Simulation summary

o-Hf0.5Zr0.5O2 layer with TiN(111) contacts on both sides and a surplus of 5.6 O atoms per nm², N atom (bonded to 5 Ti at 2.00 to 2.15 Å; 2.1 Å from the defect's centre; 1.1 Å into the electrode from the electrode's outer plane that the polarization points towards) (the higher in binding energy of 2 such) at a Ti vacancy (in the electrode's outer plane that the polarization points towards) in a stack by LAK ΔSCF on r2SCAN geometries (remark: atoms' shifts narrowly missed their lab check; one small model of the interface; the oxide has a head-to-head domain wall) -> ΔEB(N 1s) relative to the same atom in the defect-free system -0.67 eV
Si(001)/SiO2 interface, model 3, Si dangling bond (backed by three Si, a centre of the Pb family) with B in place of the Si near the interface, 0.9 angstroms inside the silicon from interface 1 by HSE (remark: one site in one model; shallow levels aren't counted) -> equilibrium trap charge state with EF at Ev of Si 0.00 e, equilibrium charge state at EF = EC in Si -1 e
a-HfO2 slab with 6.7 surface OH per nm², reaction [C5H13O2Si]* + HfCp(NMe2)3 → NMe2* + [C5H13O2Si]Hf(C5H5)(NMe2)2* (HfCp(NMe2)3 = (cyclopentadienyl)tris(dimethylamido)hafnium) at a full inhibitor layer of trimethoxy(propyl)silane (bound by Si(nPr)(OMe)3 + H* → SiC5H13O2* + CH4O; 2.5 per nm²), 1.19 nm² supercell, gas pressure 10 Pa by transition-state theory on ωB97M-V//r2SCAN+rVV10 (remark: not checked against measurements; from a constrained structure, not a true saddle; one patch of a glass that a learned potential made; with estimated vibrations) -> activation energy for reaction out of the adsorbed state from the Arrhenius equation at 250 °C 2.74 eV, log10 of the first-order rate constant for reaction of the adsorbed species, in s⁻¹, at 250 °C -18.3, log10 of the reaction probability per surface collision at 250 °C -30.6
reaction Rh(cod)Cp(g) + 13 NH3(g) → Rh(s) + 13 HCN(g) + 43/2 H2(g), cod: 1,5-cyclooctadiene by ωB97M(2) with measured sublimation enthalpies (remark: the same calculation in ωB97M-V missed its lab check) -> ΔH_rxn(298 K) 22.73 eV
loss of a C atom from CCC* to the Al/Rh-terminated RhAl(110) surface, leaving C2* + C* by rev-vdW-DF2 (remark: not checked against measurements) -> ΔEr (each adsorbed species calculated separately) 0.08 eV
gaseous HfI3, name: hafnium triiodide by r2SCAN-D4//ωB97X-D3(BJ) (remark: not checked against measurements; probably a little low, as the bonds to iodine come out too short) -> vertical electron affinity EA_v 1.23 eV
α-cristobalite SiO2(101) surface with 4.9 single silanol groups per nm², band of the O-H stretch of OH bonded to Si (one mode per cell) at the reacting site after the step O-HfCl3* + NH3 → O-HfCl2(NH2)* + HCl (earlier: HfCl4 binds at O-H and loses Cl as HCl), 1.6 nm² surface cell by rev-vdW-DF2 (remark: not checked against measurements; the product may have lower forms) -> IR band intensity per simulation cell (electric field along the surface normal) 3.7 km/mol
ionizing electron–Ti(OH)3 collision producing Ti(OH)2 + OH⁺ + 2e in the gas phase by ωB97M-V//ωB97X-D3(BJ) (remark: not checked against measurements) -> thermochemical onset at 0 K 18.03 eV
adsorbed bismuth cluster of 3 atoms on clean AlN(10-10), not reacted with the substrate by GGA-PBEsol (remark: the same calculation in r2SCAN+rVV10 missed its lab check) -> energy of the heaped or upright form less the flat-lying form 1.42 eV
the gas-phase reaction Zr(N(CH3)2)4 → Zr(CH3NCH2)(N(CH3)2)2 + HN(CH3)2 by transition-state theory on ωB97M(2)//PBE0-D3(BJ) with Lindemann falloff (remark: the same calculation in ωB97M-V missed its lab check on main-group rates; the saddle lies below the separated products) -> log₁₀ kub (s⁻¹), upper bound at T = 300 °C and p(N2) = 100 Pa -2.7
gas-phase reaction Si(SiMe3)F3 → SiF3 + SiMe3 by a collision-limit estimate on PBE0-D3(BJ) (remark: not checked against measurements) -> log₁₀ of the upper-bound high-pressure-limit rate coefficient in s⁻¹ at 200 °C -19.4, log₁₀ of the upper-bound high-pressure-limit rate coefficient in s⁻¹ at 300 °C -12.7, log₁₀ of the upper-bound high-pressure-limit rate coefficient in s⁻¹ at 400 °C -7.9
gas-phase reaction AlMe2(NEt2) → AlMe2(NHEt) + C2H4 by transition-state theory on ωB97M(2)//PBE0-D3(BJ) (remark: not checked against measurements) -> log10[k∞(200 °C)/s⁻¹] -19.1, log10[k∞(300 °C)/s⁻¹] -13.4, log10[k∞(400 °C)/s⁻¹] -9.3
HfZrO4 (hafnium zirconate) [Pc, #7], Pt_Hf defect, overall spin moment 1 μB when the defect charge is -5, 0 μB when it is -6 by HSE (remark: it has rearranged away from the named sites; one charge is never the lowest (negative U); an unsure charge correction; such values missed their lab check) -> Franck–Condon relaxation energy in charge state -5 after a vertical transition from charge state -6 1.01 eV, S (q = -5, from the q = -6 geometry) 34, 1D effective phonon energy ħΩ, charge -5, -5/-6 CCD 24 meV, Franck–Condon relaxation energy in charge state -6 after a vertical transition from charge state -5 1.06 eV, S (q = -6, from the q = -5 geometry) 36, 1D effective phonon energy ħΩ, charge -6, -5/-6 CCD 24 meV
gas-phase dissociative electron attachment e⁻ + MoOCl(OMe) → MoO(OMe) + Cl⁻ by CCSD(T)//ωB97X-D3(BJ) (remark: not checked against measurements; some of this molecule's thresholds have a large triples correction) -> thermochemical onset at 0 K 0.74 eV
a 4-atom Al cluster on a free monolayer of MoS2, with one top S in 16 missing, lowest form found, unreacted with the surface by r2SCAN+rVV10 (remark: this method missed its lab check) -> E_form per atom (vs. bulk metal) 0.75 eV, Eb = (E_slab + n E_atom − E_cluster/slab)/n 2.99 eV
(001) silicon with HfO2 over an interlayer of SiO2, O atom (bonded to 1 Si at 1.66 Å and 1 P at 1.66 Å with an angle of 148°; bonded to the added P; 0.1 Å into the Si from the Si/SiO2 interface at the channel's upper face) at a Si dangling bond (backed by two Si and one O) with P in place of the Si (charge 0; 0.5 Å into the Si from the Si/SiO2 interface at the channel's upper face) in a stack by HSE (remark: one small model of the interface) -> IAO partial charge on O in the ground state -0.85 e